Simulation summary

We ran vdW-DF2 on Ba4Na4SeS3F4 [I4mm, tetragonal] (remark: doubtful: it includes the strain energy of another functional's geometry) and found that its E_mix (ref. BaNaSeF and BaNaSF, both P4/nmm) is 2.553 meV/atom.